Computed values

1. Mg3CdTe4 (P-43m, cubic), As substitutional on Cd, atomically ordered alloy: G₀W₀@r2SCAN + r2SCAN+rVV10 relaxation energies (remark: spin-orbit coupling matters here, and is left out; the host's gap may be too narrow; not converged with the cell's size; not checked against measurements) ε(0/+) − Ev 2.00 eV, ε(-/0) − Ev 2.40 eV
2. luzonite Ga3AlAs4 (P-43m), vanadium (V, which isn't a vacancy) on Ga's site, an ordered alloy: r2SCAN with HSE06 band edges (remark: less sure for a partly filled d or f shell; this method missed its lab check) ε(-/0) − Ev 1.45 eV, Ec − ε(-/0) 0.22 eV
3. (CO)_S defect in isolated 1L 1T-HfS2: dielectric-dependent range-separated hybrid r2SCAN (remark: a charge is only barely stable; such values missed their lab check) ε(2-/-) − Ev 2.11 eV, Ec − ε(2-/-) 0.94 eV, ε(-1/-2) vs. vacuum -5.38 eV
4. monoclinic gallium oxide, Ir substitutional on Ga, at the Ga site with 6 O neighbors (average distance 2.00 Å), spin moment 2 μB in the +2 charge state and 1 μB in the +1 charge state: HISS (remark: this method missed its lab check) ε(+/2+) − Ev 1.42 eV, Ec − ε(+/2+) 3.97 eV
5. 4H-SiC (P63mc), vacancy of Si next to interstitial F, in its lowest form at each charge: DD-r2SCAN (remark: the spin is unsure; not checked against measurements) ε(-/0) − Ev 2.07 eV, linear pressure coefficient of ε(0/-1) − E_VBM -1 meV/GPa, d[EC − ε(0/-1)]/dP 4 meV/GPa
6. Aurivillius-phase strontium bismuth tantalate (Cmc21, orthorhombic), Co at an interstitial site: r2SCAN with HSE06 band edges (remark: a lower state may be missing; less sure for a partly filled d or f shell; an unsure finite-size correction; the host's gap is unsure) ε(4+/5+) − Ev 0.83 eV, Ec − ε(4+/5+) 2.94 eV
7. YAG (YAG) (Ia-3d, cubic), Cl at an interstitial site: DD-RSH-CAM (remark: a lower state may be missing; the host's gap may be too wide; the guest may have taken a host atom's site; this method missed its lab check) ε(-/0) − Ev 4.61 eV, Ec − ε(-/0) 3.46 eV
8. zinc-blende GaAs (F-43m), Ga on As's site next to Si on As's site, in its lowest form at each charge: HSE06 (remark: the spin is unsure) ε(-/0) − Ev 0.34 eV, linear pressure coefficient of ε(0/-1) − E_VBM -5 meV/GPa, d[EC − ε(0/-1)]/dP 122 meV/GPa